monoclinic Sc8SnSiGe2S4 [C2/m, no. 12] | PBEsol | mean Sn–neighbor distance (6 nearest neighbors): 2.782 Å | mean Si–neighbor distance (6 nearest neighbors): 2.693 Å
monoclinic Sn2PtS6 [C2/m, no. 12] | r2SCAN+D3(BJ) | mean Sn–neighbor distance (6 nearest neighbors): 2.562 Å